Na2Li2HfO4 (C2/m), (001) surface, 12.2 Å film | BEEF-vdW (remark: doubtful: it includes the strain energy of another functional's geometry) | surface energy 0.50 J/m²